{"formula": "Ti-doped zinc-blende Al0.67Sc0.33N (12.5% of cation sites) with 4.17% compensating cation vacancies", "case": "stress-free, one quasi-random Al24Sc16Ti6N48 cell", "xc": "r²SCAN+rVV10", "mean Bader net atomic charge on aluminum [e]": 2.48, "mean Bader net atomic charge on scandium [e]": 1.87, "mean Bader net atomic charge on titanium [e]": 2.00, "mean Bader net atomic charge on nitrogen [e]": -2.12}
{"formula": "amorphous In-Zn oxide (In:Zn = 1:3)", "case": "In atom (bonded to 6 O; 4.00 Å from the defect) at an O vacancy (charge 0; the missing O was bonded to 2 In and 2 Zn; nearest metals Zn at 1.6 Å, Zn at 1.8 Å, In at 1.9 Å, In at 2.8 Å and Zn at 2.9 Å)", "xc": "DFT-r2SCAN", "remark": "not checked against measurements; a learned potential made the glass; with the core hole its sign may differ", "In 1s BE shift (initial state only) vs. mean In BE of the defect-free film [eV]": -0.17, "initial-state In 1s core-level shift (CLS) from the same atom's binding energy in the pristine structure [eV]": 0.04}
{"formula": "gas-phase reaction NbCl4(NMe2) → NbCl4 + NMe2", "xc": "ωB97M-V//PBE0-D3(BJ)", "remark": "not checked against measurements", "reaction enthalpy for bond cleavage at 298 K [kJ mol⁻¹]": 229.6, "G(products) − G(reactants) at 298 K and 1 bar [kJ mol⁻¹]": 174, "G(products) − G(reactants) at 500 K and 1 bar [kJ mol⁻¹]": 136, "G(products) − G(reactants) at 700 K and 1 bar [kJ mol⁻¹]": 100}
{"formula": "Mo(NH2) adsorbed on Mo/N-terminated β-Mo2N(001)", "xc": "r²SCAN+rVV10//rev-vdW-DF2", "remark": "the same calculation in rev-vdW-DF2 missed its lab check", "E_form (ref. Mo(s), NH3(g), H2(g)) [eV]": 0.50}
{"formula": "a-TiO2 slab with 4.1 surface OH per nm²", "case": "reaction MoF6 → MoF5* + F*, 1.46 nm² cell", "xc": "optB88-vdW//r²SCAN+rVV10", "remark": "r2SCAN+rVV10 missed its lab check on barriers; a lower path may exist; one patch of a glass that a learned potential made", "surface reaction barrier starting from the adsorbed state [eV]": 0.42, "energy of the transition state with respect to the separated reactants [eV]": -0.35}
{"formula": "Al(C2H5)3F(ads) → Al(C2H5)2F(ads) + C2H5(ads) on mixed-terminated (Al/Ir) IrAl(110)", "xc": "r²SCAN+rVV10//rev-vdW-DF2", "remark": "this method puts whole depositions too far uphill; a bond is so stretched that an adsorbate may be little more than its pieces", "reaction energy E_rxn, non-interacting separate adsorbates [eV]": -0.71}
{"formula": "gaseous V(NCO)4", "xc": "PBE0-D3(BJ)", "permanent dipole moment [D]": 0.00, "energy of the highest occupied molecular orbital [eV]": -7.59, "calculated ΔE_HOMO-LUMO [eV]": 2.91, "zero-point vibrational energy (ZPVE) [kJ mol⁻¹]": 140.5, "entropy at 298 K and standard pressure [J/(mol K)]": 532, "harmonic frequency of the mode with the highest IR intensity [cm-1]": 2320}
{"formula": "first transition state for hydrolysis of the Si-O bond of the SiO2 cluster model Si(OH)3-OSi(OH)3 in aqueous solution", "case": "2 further explicit waters, in pure water, associative path; at this point: Si-O forms", "xc": "ωB97M-V/SMD//B3LYP-D4", "Si-O Wiberg bond order (bond to the leaving group)": 0.68, "central Si atomic charge (IAO) [e]": 1.91, "q_IAO(leaving O) [e]": -1.02, "forming-bond Si–O Wiberg index": 0.22}
{"formula": "Pca2_1 Hf0.5Zr0.5O2 (010) slab in vacuum (6 cation layers)", "case": "polar axis c, Hf and Zr in alternate planes, with 2 × (O replaced by NH) on each face per 27 Å² cell", "xc": "r²SCAN+rVV10", "remark": "not checked against measurements", "mean bond length of N bound to 4 cations (inside the film) [Å]": 2.11, "mean Bader charge of N bound to 4 cations (inside the film) [e]": -1.63}
{"formula": "the aqueous cleavage of the Si-O bond of Si(OH)3-OAl(OH)3⁻ (a cluster model of a silicate of Al) by acid hydrolysis with H3O⁺", "case": "3 further explicit waters, etchant at 1 mol/L, associative path", "xc": "ωB97M-V/SMD//B3LYP-D4", "remark": "this method missed its lab check; the change with temperature is unreliable; the metal has fewer neighbors than in many solids, so may react far more easily than its film; the metal may hold too few waters; forms with a further bridge, which can be much lower, were left out", "effective activation Gibbs energy at 80 °C (maximum rise above the lowest preceding minimum, reactants included) [kJ mol⁻¹]": 87.3, "log10 of the per-bond transition state theory rate in s⁻¹ at 80 °C in 1 M etchant": 0.0, "effective activation Gibbs energy at 160 °C (maximum rise above the lowest preceding minimum, reactants included) [kJ mol⁻¹]": 96.8, "log10 of the per-bond transition state theory rate in s⁻¹ at 160 °C in 1 M etchant": 1.3}
{"formula": "N_O-F complex near the a-Al2O3/a-InGaZnO4 interface", "case": "0.2 Å into the amorphous InGaZnO4 from interface 1", "xc": "DFT-HSE06", "remark": "one site in one model; one charge is only metastable; the glass itself may hold the carrier; includes a wider rearrangement of the stack; its depth differs with its charge; this method missed its lab check", "(+4/+3) charge transition level above the VBM of amorphous InGaZnO4 [eV]": 3.21, "(+4/+1) charge transition level above the VBM of amorphous InGaZnO4 [eV]": 2.63}
{"formula": "hydroxylated (0001) surface of α-Al2O3 with a bridging OH density of 15.3 nm⁻²", "case": "S atom (bonded to O of the surface; accepting 2 H bonds from O) of adsorbed atomic S, coverage 0.73 per nm²", "xc": "r²SCAN ΔSCF on r²SCAN+rVV10 geometries", "remark": "not checked against measurements; less sure, as electrons probably drifted into a level that the hole pulls down", "ΔBE(S 2p3/2) vs. gas-phase H2S (reference S bonded to 2 H) [eV]": -3.98, "screening contribution to the S 2p3/2 binding energy shift with respect to S bound to 2 H atoms in gaseous H2S [eV]": -2.23}
{"formula": "polar o-Hf0.5Zr0.5O2 with 6.25% of the cations replaced by Ce", "case": "stress-free, one quasi-random Hf15Zr15Ce2O64 cell", "xc": "r²SCAN+rVV10", "average low-frequency dielectric constant at constant strain": 24.1, "κ along the long axis a (static, fixed strain)": 21.0, "static relative permittivity εr along the b axis at constant strain": 25.8, "low-frequency dielectric constant along [001], the polar axis, at constant strain": 25.5}
{"formula": "bare TiN(100) surface", "case": "MoO2Cl2 adsorbed on a full inhibitor layer of butyltrihydroxysilane (bound by Si(nBu)(OH)3 → SiC4H11O3* + ½ H2; 5.6 per nm²), 1.78 nm² cell", "xc": "r²SCAN+rVV10", "remark": "not checked against measurements", "molecular adsorption energy (negative if bound) [eV]": -0.39}
{"formula": "[CrO2F3]⁻ anion in water", "case": "trigonal bipyramidal, singlet", "xc": "B3LYP-D4/C-PCM with 12 explicit outer waters", "d_avg(Cr–F) [Å]": 1.837, "mean Cr–oxo bond distance [Å]": 1.563, "nHB donated to outer-shell waters": 0.00, "total number of HBs accepted from the outer solvating waters": 4}
{"formula": "amorphous InGaZnO4 of low density (5.24 g/cm³)", "case": "O atom (bonded to 2 In and 2 Zn; 3.36 Å from the defect) at an O vacancy holding one H (charge -1; as H on metal; the missing O was bonded to 2 In and 2 Zn; nearest metals In at 1.7 Å, Zn at 1.8 Å, In at 2.1 Å, Zn at 2.3 Å and Ga at 3.4 Å)", "xc": "DFT-r2SCAN", "remark": "such values missed their lab check; a learned potential made the glass; it may ionize in a larger cell; metals trap two of the electrons, and in HSE06 such forms are almost never as stable as charge +1", "¹⁷O NMR quadrupolar coupling parameter C_Q [MHz]": 2.01, "asymmetry ηQ of the quadrupole coupling tensor": 0.73}
{"formula": "zincblende CdS", "case": "interstitial arsenic, in the growth that favours it most, with chemical potentials relative to the elements of 0 eV for As", "xc": "r²SCAN with HSE06 band edges", "remark": "a lower state may be missing; the guest may have taken a host atom's site; not checked against measurements", "formation energy (charge -1, Fermi level at VBM) [eV]": 4.89}
{"formula": "gaseous TiCl3(OCH2CF3)", "case": "name: trichloro(2,2,2-trifluoroethoxo)titanium", "xc": "binary-encounter-Bethe (BEB) theory on Hartree-Fock orbitals with an ωB97M-V threshold", "remark": "not checked against measurements; Hartree-Fock's electronic state may differ from DFT's", "electron-impact ionisation rate coefficient for Maxwellian electrons at kT = 2 eV [m³/s]": 1.5e-16, "electron-impact ionisation rate coefficient for Maxwellian electrons at kT = 3 eV [m³/s]": 1.8e-15, "electron-impact ionisation rate coefficient for Maxwellian electrons at kT = 5 eV [m³/s]": 1.6e-14, "electron-impact ionisation rate coefficient for Maxwellian electrons at kT = 10 eV [m³/s]": 1e-13}
{"formula": "hydroxylated monoclinic ZrO2(-111) facet bearing 4.5 bridging OH groups per square nanometer", "case": "reaction [C4H10O3P]H* + MoCl5 → [C4H10O3P]MoCl4* + HCl at a full inhibitor layer of butylphosphonic acid (bound by BuPO3H2 + OH* → PC4H10O3* + H2O; 4.5 per nm²), less one molecule per cell,, 1.33 nm² cell", "xc": "optB88-vdW//r²SCAN+rVV10", "remark": "not checked against measurements; a chelated product may be lower; the reference layer relaxed to a lower form; the separated products may be too high", "energy of the separated products relative to the separated reactants [eV]": -0.22}
{"formula": "Ga in place of one Si atom 5.1 Å below the Si-terminated PtSi(011) surface", "case": "axes b < a < c", "xc": "rev-vdW-DF2", "h_Ga above the clean-surface top atomic plane [Å]": -5.08, "off-centre displacement of the gallium atom [Å]": 0.04, "distance from the gallium atom to its nearest platinum neighbor [Å]": 2.52, "distance from the gallium atom to its nearest silicon neighbor [Å]": 2.89, "net Bader charge of Ga [e]": 0.70, "maximum host-atom displacement [Å]": 0.10}
{"formula": "bare Pnma-NiSi(010) (shortest cell edge along b)", "case": "C atom (in C2H5S; bonded to 3 H and C) of reacted EtSH (split into C2H5S (on Si) and H (on Si)), coverage 0.89 per nm²", "xc": "PBEsol ΔSCF on r²SCAN+rVV10 geometries", "remark": "its lab check passed, but had no case like this; the thin slab distorts; the surface is metastable, as it has a lower form; other products may be lower", "C 1s binding energy (referenced to the Fermi level, calibrated to one measured line) [eV]": 285.12}
{"formula": "beta-Si3N4", "case": "boron substitutional on silicon adjacent to a silicon-on-nitrogen antisite, in its lowest form at each charge", "xc": "DFT-HSE06", "remark": "not checked against measurements", "relaxation volume at charge +1, Fermi level at the top of the valence band [Å3]": 6.3, "relaxation volume in charge state +1 with the Fermi level at the conduction band minimum [Å3]": 8.6}
{"formula": "bixbyite Sc2O3", "case": "chromium substitutional on scandium, on the 8a site with 6 O neighbours at a mean 2.12 Å", "xc": "DFT-HSE06", "remark": "this method missed its lab check on levels", "ZPL energy for electron capture by the +1 charge state [eV]": 4.32, "reorganization energy for electron capture by the q = +1 defect [eV]": 1.06, "average vibrational quantum for electron capture by a centre of charge +1 [meV]": 78, "Huang–Rhys factor (lower bound) for electron capture in the +1 charge state": 13.5, "classical NMP barrier (e⁻ capture, initial charge state +1) [eV]": 2.51, "free-to-bound emission peak (radiative electron capture, initial q = +1) [eV]": 3.26}
{"formula": "zincblende GaAs", "case": "interstitial tungsten, in its lowest form at each charge", "xc": "DFT-r2SCAN", "relaxation volume at charge +2, Fermi level at the top of the valence band [Å3]": 13.4, "relaxation volume in charge state +2 with the Fermi level at the conduction band minimum [Å3]": 48.9, "∂E^f/∂ε_biax, (001) plane, tensile ε > 0, q = +2, EF = VBM [meV/%]": -69, "strain sensitivity of the defect formation energy under [110] uniaxial tensile stress, signed minimum over orientations (q = +2, Fermi level at VBM) [meV/%]": -39, "max. dE_f/dε over orientations (uniaxial stress ∥ [110], tensile ε > 0, q = +2, EF = E_VBM) [meV/%]": -29}
{"formula": "aqueous cleavage of the Si-N bond of Si(OH)3-NH2 (a cluster model of silicon nitride) by acetic acid", "case": "3 further explicit waters, etchant at 1 mol/L, associative path", "xc": "PBE0-D3(BJ)/SMD//B3LYP-D4", "remark": "this method missed its lab check; the change with temperature is unreliable; ωB97M-V's Si-N barriers are far below those from measured etch rates", "log10 of the per-bond transition state theory rate in s⁻¹ at 80 °C in 1 M etchant": 8.2}
{"formula": "4H-SiC", "case": "zinc substitutional on carbon, 4H polytype, hexagonal (h) C site, charge -1, 1 unpaired electron", "xc": "DFT-r2SCAN", "remark": "rough, as its electronic state depends on the k-points", "distance of the zinc atom from its nominal lattice position [Å]": 0.05}
{"formula": "polar orthorhombic (Pca21) HfO2 with Ba on 3.12% of the cation sites and compensating vacancies on 1.56% of the O sites", "case": "(111) film at -2% biaxial strain, one quasi-random Hf31BaO63 cell, uniform polarization reversal through the tetragonal structure", "xc": "r²SCAN+rVV10", "remark": "the tetragonal structure is no minimum here, so the path may pass by others", "anion switching displacement relative to the cations (mean) [Å]": 0.555, "effective charge of an anion over its travel [e]": -1.96}
{"formula": "orthorhombic TiOsSi", "sg": "Ima2", "case": "r2SCAN structure, axes c < a < b", "xc": "LAK + Boltzmann transport with a constant relaxation time", "remark": "the same calculation in r2SCAN missed its lab check on Hall coefficients for a constant mean free path; a component's sign depends on the scattering that is assumed; so anisotropic that a polycrystal's value can lie far from the mean", "ordinary Hall effect (OHE) coefficient in a weak a-axis magnetic field at 295 K (negative for electrons) [×10⁻¹⁰ m³/C]": -4.27, "ordinary low-field Hall coefficient RH for B ∥ b at 295 K (negative for electrons) [×10⁻¹⁰ m³/C]": 5.33, "low-field ordinary Hall coefficient RH at 295 K for B ∥ c [×10⁻¹⁰ m³/C]": -1.88, "low-field ordinary Hall constant at 295 K, averaged over field directions (positive if hole-like) [×10⁻¹⁰ m³/C]": -0.272}
{"formula": "m-HfO2 (-101) slab in vacuum (P21/c, 8 cation layers)", "case": "at -1.5% biaxial strain, bare", "xc": "HSE06 on r²SCAN+rVV10 geometries", "remark": "this method missed its lab check; the k-mesh can miss a band edge", "bulk-referenced ionization potential (average of the two surfaces) [eV]": 7.58}
{"formula": "first intermediate in the aqueous cleavage of the Si-O bond of Si(OSiH3)(OH)2-OSiH3 (a cluster model of SiO2) by water", "case": "3 further explicit waters, in pure water, associative path; at this point: adduct", "xc": "ωB97M-V/SMD//B3LYP-D4", "Si-O Wiberg bond order (bond to the leaving group)": 0.59, "central Si atomic charge (IAO) [e]": 1.88, "q_IAO(leaving O) [e]": -1.03}
{"formula": "CH3OH adsorbed on ethylbenzene-precovered Mo(110) (1.7 PhEt/nm²)", "case": "1.75 nm² cell, PhEt: ethylbenzene", "xc": "RPBE//rev-vdW-DF2", "remark": "the same calculation in rev-vdW-DF2 missed its lab check on clean surfaces; the search may have missed a lower arrangement of the layer; the clean surface's cell may differ in width", "E_ads − E_ads(clean surface), positive if weaker [eV]": 0.42}
{"formula": "Al(C2H5)2F adsorbed on Al-terminated Al3Ti(110)", "xc": "RPBE//rev-vdW-DF2", "remark": "the same calculation in rev-vdW-DF2 missed its lab check; some starts fell apart, so it may be short-lived", "adsorption energy (negative values indicate binding) [eV]": -0.41, "E_f (vs. Al(s), CH4(g), HF(g), H2(g)) [eV]": 1.52}